{"formula": "triclinic perovskite BiNiO₃", "case": "neutral missing Ni atom (V_Ni)", "xc": "r2SCAN+U", "net moment change per monovacancy (ΔM_vac) [μB]": 0.00}
{"formula": "monoclinic PbZn₁₁W₁₂O₄₈", "sg": "C2, No. 5", "xc": "r2SCANh", "cell volume per atom [A^3/atom]": 11}